Simulation summary

Calculations on Cs4Mg2Cd2As3P (Fmm2) with SCAN (remark: doubtful: it includes the strain energy of another functional's geometry) yield a mixing enthalpy with respect to P-4m2 Cs2MgCdP2 and P-4m2 Cs2MgCdAs2 of 1.672 meV atom⁻¹.